{"compound": "OH-terminated m-HfO₂(1̄11) (terminal OH: 2.3 nm⁻², bridging OH: 2.3 nm⁻²)", "system": "surface Hf atom (bonded to 6 O, and to N of the adsorbate; 1.5 Å below the adsorbate-free surface's top heavy atom) beside the adsorbed product of the step O-H* + O-Hf(NEt2)3* → (O)2Hf(NEt2)2* + HNEt2 (earlier: Hf(NEt2)4 binds at O-H and loses NEt2 as HNEt2), 0.76 nm⁻² coverage", "method": "PBEsol ΔSCF on r2SCAN+rVV10 geometries", "remark": "its lab check passed, but had no case like this; its calibration, in a metal, may not carry over; the product may have lower forms; less sure for a transition metal in a compound", "Hf 4f7/2 BE (vs. E_vac of the adsorbate-free surface, one-point calibration to experiment) [eV]": 20.81}